Calculated properties

- AlN:S (P6₃mc) with [S] = 6.7×10²⁰ cm⁻³ (1.39% of N sites), periodic array of neutral dopants, at the undoped r2SCAN lattice, site symmetry m, no spin-orbit coupling: r2SCAN (remark: not checked against measurements) S-projected weight of the conduction-band edge 0.6 %, minority-minus-majority spin splitting of the conduction band minimum (CBM) -0.125 eV